Computed values

otherwise H-passivated (110) surface of Si, band of the Ge-H stretch of GeH3 bonded to Si (one mode per cell) at the reacting site after the step GeH4(g) → GeH3* + H* (at two bonded surface atoms (bare Si and bare Si)), in-plane cell area of 1.3 nm² by rev-vdW-DF2 (remark: not checked against measurements; the product may have lower forms) -> IIR per cell (E ⊥ surface) 0.0 km/mol
α-cristobalite SiO2(101) surface with 4.9 single silanol groups per nm², band of the C-C stretch of CH bonded to two C and Hf (the higher in wavenumber of 2 such; 2 modes per cell) at the reacting site after the step O-Hf(C5H5)(NMe2)2* → O-HfH(C5H5)(NMe2)* + MeN=CH2 (earlier: HfCp(NMe2)3 binds at O-H and loses NMe2 as HNMe2), in-plane cell area of 1.6 nm² by r2SCAN+rVV10 (remark: not checked against measurements; the product may have lower forms) -> IIR per cell (E ⊥ surface) 0.2 km/mol